DFT results

ordered MgW0.5Mo0.5N2 in P-6m2 was studied in B3LYP, where its theoretical electronic band gap equals 1.54 eV.